Within RPBE, Te_Sb in Al2GaInSbAs3 (space group Pm) (on 1 of 4 sublattice sites) (remark: doubtful: it includes the strain energy of another functional's geometry) is found to have a ΔE_sub of -0.11 eV.
A (11-20) film of AlCu (about 8 Å thick ({110} on the underlying cubic axes)) was studied in DFT (PBEsol), where its lattice parameter along the a axis equals 4.376 Å, its b equals 4.773 Å, its average nearest-neighbour interatomic distance equals 2.537 Å and its distance between the outermost atomic planes equals 7.019 Å.